## NH3 adsorbed on the Mo(110) surface at an ethylbenzene precoverage of 1.7 nm⁻², 1.75 nm² cell, PhEt: ethylbenzene
r2SCAN+rVV10//rev-vdW-DF2 results
remark: the same calculation in rev-vdW-DF2 missed its lab check on clean surfaces; the search may have missed a lower arrangement of the layer; the clean surface's cell may differ in width
adsorption energy difference from the bare surface (positive if weaker): 0.29 eV